compound & case & theory & generalised configuration coordinate offset ΔQ between the -1 and -2 charge states [amu^½ Å] & maximum atomic displacement between charge states -1 and -2 [Å] \\
\hline
germanium & Fe$_{\mathrm{Ge}}$ center, net magnetization 5 μB (q = -1), 4 μB (q = -2) & hybrid DFT (HSE06) & 0.92 & 0.02 \\